DFT results

When Pb3S2Se (space group I4/mmm) is calculated with hybrid DFT (HSE06), the cell volume per atom is 27.5 Å³ per atom.
When KRbTe (space group F-43m) is calculated with DFT-PBEsol, the electron effective mass m* is 0.29 m0.
We ran WC on Cd2Hg2S5Zn (space group I-4m2) and found that its cell volume per atom is 24.2 Å³ per atom.
We ran DFT (r2SCAN) on BaLaZn2Si2 (space group C2/m) and found that its unit cell dimension a is 7.393 angstrom, its cell length b is 4.274 angstrom, its c-axis length is 9.347 angstrom, its mass density is 5.208 g/cm3, its average nearest-neighbor distance ⟨dNN⟩ is 2.775 angstrom and its average distance from Ba to its 12 nearest neighbors is 3.549 angstrom.
When GeSiSn (space group P-3m1) (under biaxial strain of +4.5% in the (0001) plane) is calculated with DFT (r2SCAN), the cell volume per atom is 27.5 Å³ per atom.
When BaCd2Ge2 (space group I4/mmm) is calculated with hybrid DFT (HSE06), the theoretical bandgap energy is 0.00 eV.
When La6MoO12 (space group R-3) (+1.5% biaxial strain in the (10-10) plane) is calculated with MACE-MPA-0 (machine-learned potential), the cell volume per atom is 16.5 Å³ per atom.
When Bi3ScSe6 (space group R3m) is calculated with r²SCAN0, the theoretical smallest direct gap is 1.973 eV.